Relaxed structures from a DFT study of Ti on Zr's site in HfZrO4 (P21)

They can include metastable forms and reference structures, such as a clean host or a free molecule. Learned potentials proposed many of the starting structures, and made any amorphous part.

A periodic cell (Hf16O64TiZr15, charge -4), relaxed in r2SCAN with forces of up to 0.13 eV/Å left:
96
Lattice="-0.0046 0 10.5321 10.0993 0 5.2652 -0.0023 10.1551 5.266" pbc="T T T"
O 2.155 0.727 1.928
Ti 1.17 2.424 2.291
Zr 3.837 0.01 2.805
O 2.866 3.173 3.324
O 5.248 1.234 3.888
O 0.233 1.299 3.928
O 0.191 6.374 3.861
O 0.114 3.876 4.113
O 2.878 0.698 4.601
O 7.871 0.749 4.566
O 2.822 5.824 4.559
Hf 3.843 2.528 5.058
Hf 1.144 0.042 5.427
Hf 1.143 5.073 5.419
Hf 6.213 0.002 5.451
O 2.183 3.27 5.961
O 7.265 3.3 5.978
O 2.204 8.376 5.967
O 9.725 1.194 6.528
O 4.831 1.278 6.476
O 4.851 6.356 6.45
O 4.856 3.825 6.656
O 2.13 0.703 7.201
O 7.151 0.693 7.214
O 2.156 5.793 7.178
O 7.206 5.79 7.193
Zr 6.223 2.541 7.715
Zr 1.181 7.633 7.717
Zr 6.216 7.619 7.734
Zr 1.195 2.556 7.753
Zr 3.86 0.023 8.093
Zr 8.942 0.049 8.105
Zr 3.867 5.096 8.076
Zr 8.939 5.065 8.062
O 7.925 3.241 8.608
O 2.915 3.269 8.607
O 2.907 8.3 8.59
O 7.938 8.332 8.61
O 5.271 6.32 9.143
O 0.177 6.357 9.137
O 0.154 1.293 9.154
O 5.25 1.264 9.158
O 0.261 3.82 9.337
O 5.249 3.804 9.34
O 0.202 8.89 9.32
O 5.246 8.867 9.343
O 2.824 0.802 9.829
O 7.904 5.834 9.832
O 2.833 5.865 9.82
O 7.887 0.761 9.855
Hf 3.865 2.568 10.387
Hf 8.956 2.554 10.353
Hf 3.866 7.616 10.368
Hf 8.931 7.635 10.355
Hf 6.2 0.012 10.709
Hf 1.178 5.109 10.735
Hf 6.235 5.074 10.708
Hf 1.137 0.088 10.754
O 7.286 3.289 11.249
O 7.241 8.339 11.229
O 2.185 8.39 11.208
O 2.336 3.482 11.277
O 4.829 1.281 11.745
O 4.86 6.346 11.707
O 9.902 6.357 11.724
O 9.868 1.296 11.779
O 4.939 3.812 11.946
O 4.856 8.886 11.943
O 9.909 8.877 11.93
O 9.938 3.827 11.957
O 2.16 5.907 12.444
O 7.185 0.687 12.465
O 7.22 5.781 12.461
Zr 6.247 2.537 13.029
Zr 6.213 7.599 13.008
Zr 1.165 7.679 12.994
Zr 3.75 4.964 13.309
Zr 8.901 0.021 13.354
Zr 8.924 5.069 13.354
O 7.969 3.261 13.91
O 7.931 8.33 13.878
O 2.879 8.366 13.887
O 5.192 6.302 14.371
O 5.265 3.768 14.604
O 0.191 8.927 14.597
O 5.256 8.862 14.596
O 7.872 5.846 15.102
Hf 3.846 7.612 15.602
Hf 8.905 7.631 15.613
Hf 8.985 2.558 15.672
Hf 6.2 5.077 15.961
O 7.239 8.368 16.495
O 9.871 6.373 17.008
O 9.926 3.818 17.185
O 4.858 8.891 17.195
O 9.888 8.923 17.17

A periodic cell (Hf16O64TiZr15, charge -4, atomic moments summing to 1.7 μB), relaxed in r2SCAN with forces of up to 0.18 eV/Å left:
96
Lattice="-0.0046 0 10.5321 10.0993 0 5.2652 -0.0023 10.1551 5.266" pbc="T T T"
O 2.167 0.692 1.898
Ti 1.161 2.505 2.415
Zr 3.835 0.011 2.799
O 2.907 3.254 3.369
O 5.25 1.241 3.874
O 0.202 1.264 3.933
O 0.215 6.356 3.869
O 0.153 3.844 4.09
O 2.862 0.726 4.586
O 7.881 0.744 4.568
O 2.842 5.827 4.574
Hf 3.845 2.537 5.06
Hf 1.145 0.04 5.427
Hf 6.208 0.003 5.441
Hf 1.152 5.073 5.417
O 2.192 3.28 5.974
O 7.228 3.264 5.952
O 2.2 8.347 5.956
O 9.841 1.239 6.482
O 4.832 1.271 6.471
O 4.849 6.353 6.464
O 4.861 3.82 6.657
O 2.14 0.712 7.196
O 7.188 0.692 7.199
O 2.149 5.773 7.189
O 7.214 5.78 7.184
Zr 6.222 2.532 7.722
Zr 1.177 2.552 7.744
Zr 1.181 7.611 7.727
Zr 6.232 7.621 7.726
Zr 3.859 0.013 8.072
Zr 8.955 0.045 8.077
Zr 3.859 5.073 8.077
Zr 8.957 5.051 8.057
O 2.909 3.25 8.608
O 7.924 3.25 8.608
O 2.902 8.319 8.599
O 7.952 8.329 8.6
O 5.238 1.244 9.14
O 0.179 6.335 9.138
O 5.251 6.319 9.128
O 0.196 1.269 9.172
O 0.237 3.806 9.31
O 5.257 3.79 9.336
O 0.219 8.879 9.317
O 5.259 8.858 9.329
O 2.831 0.77 9.828
O 7.883 0.763 9.832
O 2.83 5.848 9.82
O 7.904 5.834 9.824
Hf 8.95 2.552 10.34
Hf 3.85 2.557 10.383
Hf 3.865 7.613 10.359
Hf 8.923 7.621 10.35
Hf 1.157 0.026 10.741
Hf 6.209 0.01 10.7
Hf 1.167 5.063 10.742
Hf 6.228 5.079 10.695
O 7.273 3.295 11.236
O 2.261 3.383 11.232
O 2.2 8.39 11.218
O 7.245 8.351 11.22
O 4.85 1.28 11.731
O 4.863 6.351 11.708
O 9.895 6.353 11.726
O 9.873 1.294 11.771
O 4.903 3.817 11.935
O 9.922 3.826 11.931
O 4.858 8.89 11.93
O 9.916 8.877 11.925
O 2.179 5.878 12.44
O 7.197 0.703 12.453
O 7.217 5.784 12.451
Zr 6.238 2.541 13.007
Zr 6.227 7.609 12.999
Zr 1.165 7.664 12.984
Zr 3.799 5.016 13.333
Zr 8.917 5.072 13.342
Zr 8.911 0.021 13.36
O 7.961 3.253 13.889
O 2.889 8.349 13.883
O 7.951 8.34 13.87
O 5.225 6.307 14.393
O 5.267 3.785 14.598
O 0.197 8.894 14.597
O 5.264 8.863 14.59
O 7.879 5.838 15.095
Hf 3.869 7.61 15.612
Hf 8.917 7.625 15.609
Hf 8.949 2.553 15.653
Hf 6.208 5.073 15.971
O 7.247 8.366 16.484
O 9.897 6.379 17.009
O 9.844 3.835 17.113
O 4.858 8.894 17.18
O 9.897 8.924 17.169
